Computed values

## zincblende GeSi, iron-on-silicon substitution, ordered approximant, q = -2 defect with 4 unpaired e⁻, 1E20 defects/cc, free-carrier scattering not included
PBEsol (partly with r2SCAN force constants) + T-matrix and Boltzmann transport results
remark: the same calculation in r2SCAN missed its lab check on dopants that give free carriers; leaves out scattering by the defect's spin or reorientation; the real, disordered material conducts heat much less well; sensitive to a small gap between the defect's levels
phonon thermal conductivity at 200 K: 55.9 W/m·K
phonon thermal conductivity at 400 K: 31.9 W/m·K
phonon thermal conductivity at 600 K: 23.3 W/m·K

## hafnium(IV) silicate (I4$_{1}$/amd, #141), phosphorus-on-silicon substitution paired with silicon on the hafnium site, charge 0, spin 1/2, about C1 symmetry, nucleus: Hf with 8 O at 2.11 to 2.26 Å, 6.21 Å from the atom with the most spin
DD-PBE0 on HSE06 geometries results
Voronoi spin population of the atom: 0.001 electrons

## interstitial H in amorphous In-Sn-Zn oxide (In:Sn:Zn = 4:1:1)
DD-PBE0 results
remark: a learned potential made the glass; the activation energy is too high, to judge by measurements on In-Ga-Zn oxides
standard deviation over samples of the long-range migration barrier from the deepest site, charge +1: 0.15 eV

## dissociation of adsorbed SiH$_{3}$CH$_{3}$ into adsorbed SiH$_{2}$CH$_{3}$ and H on the Nb-covered, Si-terminated NbSi$_{2}$(10$\bar{1}$2) surface (16.9 Nb nm⁻²), simulation cell of 1.53 nm² in the surface plane
RPBE//rev-vdW-DF2 results
remark: the surface itself rearranges; the layer rearranges into a lower form than its reference; the layer is metastable; no saddle, as the path falls straight to the products
maximum energy along the proposed reaction path, relative to the gas-phase reactant: -1.39 eV

## the reaction Si3H8* → SiH3SiH2SiH2* + H* on Si-terminated PtSi(011) (axes b < a < c) precovered with 6.3 Cl per nm², 1.58 nm² cell
harmonic transition-state theory on rev-vdW-DF2 results
remark: this method missed its lab check on clean surfaces' barriers; the surface itself rearranges
decadic logarithm of the forward rate coefficient in s⁻¹ at 200 °C: 2.1
decadic logarithm of the forward rate coefficient in s⁻¹ at 300 °C: 3.6
decadic logarithm of the forward rate coefficient in s⁻¹ at 400 °C: 4.6
300 °C reverse rate constant per site at unit coverages, log10(k/s⁻¹): 6.7
common logarithm of the reaction probability per surface collision from the gas phase at 300 °C, layer blocking not included: -10.1

## AlH(CH$_{3}$)$_{2}$* dissociation to Al(CH$_{3}$)$_{2}$* + H* on the Al/Ni termination of NiAl(110), EtCp-precovered at 3.0 nm⁻², simulation cell of 1.64 nm² in the surface plane
rev-vdW-DF2 results
remark: the layer rearranges into a higher form than its reference, and a lower one may exist
length of the breaking Al-H bond in the transition state: 2.81 Å
ν‡ (magnitude of the imaginary frequency, fixed slab): 267 cm-1
total net Bader charge of the adsorbed species in the TS geometry: 0.05 e
ZPE correction to the forward barrier: -0.06 eV

## amorphous mixed oxide of indium, gallium and zinc in the atomic proportions 4:1:1, In atom (with a share of the trapped electrons; neighbours O at 2.14, 2.18, 2.19, 2.19 and 2.38 Å; nearest metal In at 2.79 Å; 2.05 Å from the defect) at an O vacancy (charge 0; the missing O was bonded to 4 In; nearest metals In at 2.0 Å, In at 2.1 Å, In at 2.5 Å, In at 2.7 Å and Ga at 3.4 Å)
r2SCAN ΔSCF results
remark: not checked against measurements; a learned potential made the glass
In 3d core-level binding energy shift relative to the In average in the defect-free film: -0.21 eV

## Ge diffusion along the Σ7 (21-30)[0001] symmetric tilt grain boundary in hcp Ru
RPBE results
remark: the same calculation in r2SCAN missed its lab check
segregation energy referenced to the solute's lowest-energy site in bulk Ru (negative values favor segregation): -1.13 eV

## wurtzite GaN (P63mc), In on Ga's site next to a vacancy of Ga, charge -1, spin 1, about Cs symmetry, nucleus: Ga with 4 N at 1.92 to 1.95 Å, 1.93 Å from the atom with the most spin, mean of 2 alike
DD-PBE0 on HSE06 geometries results
remark: the isotropic part lacks core polarization
isotropic hf interaction constant a of ⁶⁹Ga: -45.9 MHz
anisotropic part (A∥ − a$_{iso}$)/2 of the ⁶⁹Ga hyperfine interaction: 1.74 MHz

## amorphous In-Ga-Zn oxide (In:Ga:Zn = 1:4:1), O atom (bonded to 2 In and 1 Zn at 1.91 to 2.19 Å), defect-free, quenched sample 4
HSE06 on r2SCAN geometries results
remark: such values missed their lab check; a learned potential made the glass
¹⁷O QCC (C_Q): 5.77 MHz

## amorphous mixed oxide of indium, gallium and zinc in the atomic proportions 1:3:2, Ga atom (bonded to 5 O; to 4 O without the defect; 2.73 Å from the defect) at interstitial H (charge -1; as a hydroxyl; nearest metals Zn at 2.7 Å, Ga at 2.7 Å, Ga at 2.9 Å, In at 2.9 Å and Ga at 3.2 Å)
r2SCAN meta-GGA results
remark: such values missed their lab check; a learned potential made the glass; metals trap two of the electrons, and in HSE06 such forms are almost never as stable as charge +1
quadrupole interaction constant C_Q of the ⁷¹Ga nucleus: -9.0 MHz
η$_{Q}$: 0.48

## diamond (Fd-3m) with Sn on 0.781% of the C sites (1.4×10²¹ cm⁻³), periodic array of neutral dopants, at the undoped r2SCAN lattice, no spin-orbit coupling
r2SCAN meta-GGA results
remark: not checked against measurements
ΔE$_{VBM}$ (doped minus undoped, host cores aligned): 0.415 eV
valence-band-edge spectral weight after doping: 59 %
fraction of the valence band edge state on tin: 14 %
conduction-band shift ΔE$_{c}$ relative to the undoped crystal, aligned at the host cores: -0.010 eV
spectral weight retained by the conduction band edge: 96 %
Sn character of the CBM: 2.7 %

## wurtzite zinc monoxide (P6$_{3}$mc, #186), silver-on-zinc substitution paired with a silicon-on-zinc substitution, charge +2, C1 symmetry, local vibrational mode: the 3rd highest of 4
r2SCAN meta-GGA results
fraction of the mode's kinetic energy localized on the defect's Si atom: 0.44
KE(O)/KE(mode) for O at 1.67 Å from defect Si (maximum over 3 such atoms): 0.31
fractional contribution to the mode's kinetic energy from the 2nd largest contributor of 3 oxygen atoms 1.67 Å from the defect's silicon: 0.19
fraction of the mode's kinetic energy on an O atom 1.67 Å from the defect's Si (3rd largest fraction among 3 such atoms): 0.03
angle between the c axis and the displacement of the defect Si atom: 25 degrees

## tetragonal (P42/nmc) Hf0.5Zr0.5O2 with uncompensated vacancies on 1.56% of the O sites, clamped to the polar phase's (111) plane at 0% biaxial strain, in its own lowest orientation, one quasi-random Hf16Zr16O63 cell
r2SCAN meta-GGA results
remark: the same calculation in r2SCAN+rVV10 missed its lab check
total energy difference with respect to the Pca2_1 ferroelectric film: 54.3 meV per formula unit

## S diffusion along the Σ13 (320)[001] symmetric tilt grain boundary in fcc Cu
DFT (PBEsol) results
remark: the same calculation in r2SCAN missed its lab check; may depend on the cell's width
minimum activation energy over directions, referenced to bulk diffusion: -0.71 eV
E$_{a}$,gb(min) − E$_{a}$,bulk + ΔE$_{seg}$: -1.55 eV

## Ta monomer on Mo(100)
r2SCAN+rVV10 results
remark: this method missed its lab check on metal adatoms; the slab's magnetism may be an artefact
adatom binding energy relative to the free atom (negative = bound): -7.972 eV

## Y-doped tetragonal HfO$_{2}$ (P42/nmc, 12.5% cation substitution, 3.12% of O sites vacant for charge compensation) with dopants sequentially filling adjacent cation planes perpendicular to the b axis of the polar phase, no external stress, supercell composition Hf$_{28}$Y$_{4}$O$_{62}$
HSE06 on r2SCAN+rVV10 geometries results
remark: not checked against measurements; the tetragonal cell is distorted, and is tetragonal only on average
calculated E$_{gap}$ (counting any defect levels): 5.97 eV

## melt-quenched amorphous InGaZnO$_{4}$ (quench rate 3 K/ps), O atom (neighbours Ga at 1.83 Å (which has 4 O), In at 2.05 Å (5 O), In at 2.23 Å (6 O)), non-defective cell, melt-quench realization 5, spectrum broadened by 1 eV, photon energies calibrated using the experimental ZnO peak
r2SCAN with a full core hole results
remark: not checked against measurements; a learned potential made the glass
maximum cross-section σ$_{max}$ of the 1st of 3 O K-edge absorption peaks: 1.12 Mb
cross section at the 2nd of 3 maxima in the O K-edge NEXAFS: 0.78 Mb
maximum cross-section of the 3rd of 3 peaks in the O K-edge absorption spectrum: 0.65 Mb

## germanium (100)-(2×1) surface with one SH group and one hydrogen atom per dimer and the groups lined up on one side of the row, band of the Mo-O stretch of O bonded to Mo (the lower in wavenumber of 2 such; one mode per cell) at the reacting site after the step S-H* + MoO2Cl2 → S-MoO2Cl* + HCl, lateral cell size 1.3 nm²
r2SCAN+rVV10 results
remark: the product may have lower forms
band position (harmonic approximation): 932 cm-1
harmonic band position after H → D exchange: 932 cm-1

## amorphous Al2O3 on amorphous InGa3Zn2O8, Al atom (bonded to 5 O at 1.80 to 1.90 Å; bonded to the added O; 2.7 Å into the amorphous Al2O3 from the interface) at interstitial O (charge -2; 2.8 Å into the amorphous Al2O3 from the interface) in a stack
r2SCAN ΔSCF on HSE06 geometries results
remark: atoms' shifts narrowly missed their lab check; one small model of the interface; includes a wider rearrangement of the stack; the frozen core made Al's shifts 12% off in test molecules
Al 2p core-level shift relative to the same atom in the defect-free structure: -1.50 eV

## borophosphosilicate glass with three B and two P to 14 Si (modelled as Si28B6P4O75), reaction Si-O + CH3OH → Si-OCH3 + H-O of one molecule with one Si-O bond, at one 1.63 Å bond picked for a low transition state, with the attacked Si bonded to 4 O, and the leaving O to 1 P and 1 Si at an angle of 151° to the bond
r2SCAN+rVV10 results
remark: this method missed its lab check on reaction energies; the glass is a bond-switching model
overall reaction energy from the free gas molecule and guest-free glass to the product (negative if downhill): -0.60 eV

## TS1 (aqueous Mo–O cleavage by HF$_{2}$⁻, MoO$_{2}$(OH)-OMoO$_{2}$OH cluster model of MoO$_{3}$), 4 further explicit waters, etchant at 1 mol/L, a path on which the metal first binds the new group; at this point: Mo-F forms
B3LYP-D4/C-PCM results
Mo(central)–O(leaving) bond length: 1.848 Å
imaginary frequency magnitude: 82 cm-1
Mo···F distance for the bond being formed: 2.974 Å
∠(incoming group···central atom–leaving group): 76 degrees

## Mg$_{3}$CdTe$_{4}$ (P$\bar{4}$3m, #215), iodine-on-tellurium substitution, ordered alloy
DD-RSH-CAM results
remark: a further charge may be stable; this method missed its lab check
highest stable charge q: 1 e
lowest stable defect charge state: -1 e

## interstitial O near the interface of SiO$_{2}$ on the polar faces of 4H-SiC, 5.0 Å past interface 2 into amorphous SiO$_{2}$ on the 4H-SiC(000$\bar{1}$) C face, bonds to 2 Si when charged 0, to 2 Si when charged -2
HSE06 hybrid DFT results
remark: one site in one model; its depth differs with its charge; this method missed its lab check; includes rebonding
mass-weighted displacement ΔQ between charge states 0 and -1: 12.6 amu^½ Å

## amorphous Ga-Zn oxide (Ga:Zn = 1:1), O atom (neighbours Ga at 1.79 Å (which has 4 O), Zn at 1.92 Å (4 O), Zn at 2.05 Å (5 O); 2.67 Å from the defect) at interstitial H (charge -1; as H on metal; nearest metals Ga at 1.6 Å, Zn at 1.7 Å, Zn at 2.7 Å, Ga at 2.7 Å and Ga at 3.2 Å)
HSE06 ΔSCF on r2SCAN geometries results
remark: not checked against measurements; a learned potential made the glass; usually not the lowest form at this charge; includes a lasting rearrangement of the glass; without the cell's charged background, about 0.2 eV higher per unit of positive charge
O 1s core-level binding energy shift relative to the O average in the defect-free film: -0.75 eV

## Al$_{8}$SbAs$_{7}$ (F$\bar{4}$3m, #216), cobalt at an interstitial site, ordered alloy
HSE06 hybrid DFT results
remark: a lower state may be missing; a further charge may be stable; this method missed its lab check
highest stable charge q: 1 e
lowest stable defect charge state: 0.00 e

## intermediate in the gas-phase protonolysis reaction RhF$_{6}$ + HCl → RhClF$_{5}$ + HF, quartet, whose only reacting bonds are the old Rh-F and the new H-F
PW6B95-D3(BJ)//ωB97X-D3(BJ) results
remark: not checked against measurements
ΔH(298 K) relative to separated reactants: -69.7 kJ mol⁻¹

## amorphous mixed oxide of indium, gallium and zinc in the atomic proportions 2:3:1, H atom (neighbours In at 1.92 Å (which has 5 O), In at 1.92 Å (5 O); nearest O at 2.51 and 2.60 Å) at interstitial H (charge -1; as H on metal; nearest metals In at 1.9 Å, In at 1.9 Å, In at 2.8 Å, Ga at 3.0 Å and Ga at 3.1 Å)
r2SCAN meta-GGA results
remark: such values missed their lab check, which had only other elements; a learned potential made the glass; usually not the lowest form at this charge; includes a lasting rearrangement of the glass
quadrupolar coupling C_Q(²H): 0.062 MHz
η$_{Q}$: 0.12

## pre-reactive complex for the protonolysis reaction TiHF$_{3}$ + H$_{2}$ → TiH$_{2}$F$_{2}$ + HF in the gas phase, S = 0
r2SCAN-D4//ωB97X-D3(BJ) results
remark: not checked against measurements
ΔH(298 K) relative to separated reactants: 1.9 kJ mol⁻¹

## (101)-oriented alpha-cristobalite SiO$_{2}$ with a silanol number of 4.9 OH/nm2 (all single silanols), reaction Ge-O-H* + TiCl4 → Ge-O-TiCl3* + HCl (next cycle's ligand exchange; following O-H* + GeCl4 → O-GeCl3* + HCl and then O-GeCl3* + H2O → O-GeCl2(OH)* + HCl and then O-GeCl2(OH)* + H2O → O-GeCl(OH)2* + HCl and then O-GeCl(OH)2* + H2O → O-Ge(OH)3* + HCl; the grafted Ge is bonded to one O of the surface), periodic cell with a 1.63 nm² cross section
transition-state theory on r2SCAN+rVV10 results
remark: this method missed its lab check on barriers
base-10 logarithm of the forward reaction rate constant (s⁻¹) from the adsorbed complex at 300 °C: 7.7
base-10 logarithm of the forward reaction rate constant (s⁻¹) from the adsorbed complex at 400 °C: 8.5

## cobalt disilicide (Fm$\bar{3}$m, #225), one excess Sb atom, Co-site kick-out, with the displaced Co kept in the cell
r2SCAN meta-GGA results
Bader charge on Sb: -0.47 e
local magnetic moment on Sb: 0 μB
Ω$_{rel}$: 24.2 Å³
minimum Sb-Co distance: 2.50 Å
minimum Sb-Si distance: 2.59 Å

## monoclinic zirconium(IV) oxide (P2$_{1}$/c, #14), carbon-on-oxygen substitution paired with a germanium-on-zirconium substitution, charge -1, spin 1/2, on the O site with 4 Zr at a mean 2.21 Å, about C1 symmetry, nucleus: O with 3 Zr at 2.08 to 2.15 Å, 2.61 Å from the atom with the most spin
HSE06 hybrid DFT results
remark: this charge is never the stable one
¹⁷O hyperfine coupling (A$_{xx}$ + A$_{yy}$ + A$_{zz}$)/3: -23.9 MHz
uniaxial hyperfine constant b of the oxygen-17 nucleus (A∥ = a + 2b): -11.1 MHz
eQV_zz/h at the ¹⁷O nucleus: 1.47 MHz
quadrupolar asymmetry parameter η$_{Q}$: 0.61
Voronoi spin population of the atom: 0.069 electrons
spin-up minus spin-down s occupation in the atom's PAW sphere: 0.003 electrons